DFT results

| Crystal | Space group | Case | Method | Remark | Theoretical electronic band gap [eV] |
|---|---|---|---|---|---|
| Bi2Sb4SeTe8 | Cm | - | TPSSh | - | 0.61 |
| InMnGe | I4mm | - | SCAN+rVV10 | - | 0.00 |
| Hg<sub>3</sub>PbTe<sub>4</sub> | I-42m | - | HSE06 | - | 0.86 |
| C<sub>10</sub>H<sub>6</sub>Se<sub>2</sub> | P-1 | +2% biaxial strain parallel to (001) | optPBE-vdW | - | 2.37 |
| FeCuCaGe<sub>2</sub> | I-4m2 | +2.4% biaxial strain parallel to (001) | r2SCAN | not the ground state | 0.00 |
| CO<sub>2</sub> | P4<sub>2</sub>/mnm | at p = 1 GPa | CAM-B3LYP | - | 11.46 |
| ZnCd<sub>2</sub>MgO<sub>4</sub> | Pmm2 | - | HSE06+D3(BJ) | - | 1.43 |
| SnLiNO | Pmmn | lattice fixed to that of LiTiNO | HSE06 | - | 3.63 |